At the r2SCAN level, orthorhombic LiCa2LaSeS3 (Pnma, #62) shows a shear modulus of 30 GPa and an E-modulus of 72 GPa.
At the r2SCAN level, Hf3TaC3N (Pm-3m) shows a shear modulus of 212 GPa and an E-modulus of 507 GPa.
According to r²SCAN+rVV10, CsKBa4O5 (P2/m) has a shear modulus of 17 GPa and an E-modulus of 44 GPa.
According to r²SCAN+rVV10, tetragonal RbIr4Al3Sb (P4/nmm, #129) has a shear modulus of 38 GPa and an E-modulus of 92 GPa.